Within HSE06, a Li atom occupying an Al lattice site in sapphire (aluminum oxide) (overall spin moment 1 μB when the defect charge is +1, 0 μB when it is 0) (remark: from an extrapolated curve; such values missed their lab check) is found to have a relaxation energy (charge +1, from the geometry of charge 0) of 1.22 eV and a Huang Rhys factor (charge +1, from the geometry of charge 0) of 18. A missing In atom adjacent to a Zn atom occupying an In lattice site in c-indium(III) oxide (at In sites with 6 O neighbors (average 2.18 Å) and 6 O neighbors (average 2.19 Å), spin moment 4 μB in the +2 charge state and 3 μB in the +1 charge state) was studied in DD-r2SCAN (remark: the same atoms are lower as another defect; the spin is unsure; such values missed their lab check), where its relaxation energy (charge +2, from the geometry of charge +1) equals 1.03 eV, its Huang Rhys factor (charge +2, from the geometry of charge +1) equals 33, its effective phonon energy (charge +2, along the +2/+1 configuration coordinate) equals 27 meV, its relaxation energy (charge +1, from the geometry of charge +2) equals 1.16 eV, its Huang Rhys factor (charge +1, from the geometry of charge +2) equals 34 and its effective phonon energy (charge +1, along the +2/+1 configuration coordinate) equals 30 meV. Within DD-r2SCAN, an interstitial Ni atom adjacent to a substitutional Se atom in silicon (Si) (overall spin moment 0 μB when the defect charge is +2, 1 μB when it is +1) (remark: such values missed their lab check) is found to have a relaxation energy (charge +2, from the geometry of charge +1) of 0.06 eV, a Huang Rhys factor (charge +2, from the geometry of charge +1) of 3.0, an effective phonon energy (charge +2, along the +2/+1 configuration coordinate) of 19 meV, a relaxation energy (charge +1, from the geometry of charge +2) of 0.05 eV, a Huang Rhys factor (charge +1, from the geometry of charge +2) of 3.2 and an effective phonon energy (charge +1, along the +2/+1 configuration coordinate) of 16 meV. A missing O atom adjacent to a N atom occupying an O lattice site in monoclinic gallium(III) oxide (at O sites with 4 Ga neighbors (average 2.01 Å) and 3 Ga neighbors (average 1.87 Å), spin moment 0 μB in the +3 charge state and 1 μB in the +2 charge state) was studied in HISS (remark: a lower electronic state was found; the pair isn't bound at some charges; from an extrapolated curve; such values missed their lab check), where its relaxation energy (charge +2, from the geometry of charge +3) equals 4.49 eV and its Huang Rhys factor (charge +2, from the geometry of charge +3) equals 120. A missing Al atom adjacent to a Ga atom occupying an Al lattice site in aluminum nitride (AlN) (spin state with total moment 1 μB for defect charge -2 and 0 μB for defect charge -3, metastable form of the defect at charge -2) was studied in r2SCAN (remark: such values missed their lab check), where its relaxation energy (charge -2, from the geometry of charge -3) equals 0.50 eV, its Huang Rhys factor (charge -2, from the geometry of charge -3) equals 9.6, its effective phonon energy (charge -2, along the -2/-3 configuration coordinate) equals 38 meV, its relaxation energy (charge -3, from the geometry of charge -2) equals 0.67 eV, its Huang Rhys factor (charge -3, from the geometry of charge -2) equals 13 and its effective phonon energy (charge -3, along the -2/-3 configuration coordinate) equals 44 meV. Within HISS, a vacancy of O next to a vacancy of Zr in HfZrO4 (Pc) (on the O site with 2 Hf + 2 Zr neighbours at a mean 2.19 Å, net spin 0 μB at charge +2 and 1 μB at charge +1, in a metastable form at charge +1) (remark: a lower electronic state was found; from an extrapolated curve; such values missed their lab check) is found to have a relaxation energy (charge +1, from the geometry of charge +2) of 5.05 eV. Al on C's site next to a vacancy of C in C (Fd-3m) (net spin 2 μB at charge -1 and 1 μB at charge -2) was studied in HSE06 (remark: such values missed their lab check), where its relaxation energy (charge -1, from the geometry of charge -2) equals 0.06 eV, its Huang Rhys factor (charge -1, from the geometry of charge -2) equals 0.64, its effective phonon energy (charge -1, along the -1/-2 configuration coordinate) equals 95 meV, its relaxation energy (charge -2, from the geometry of charge -1) equals 0.06 eV, its Huang Rhys factor (charge -2, from the geometry of charge -1) equals 0.64 and its effective phonon energy (charge -2, along the -1/-2 configuration coordinate) equals 96 meV.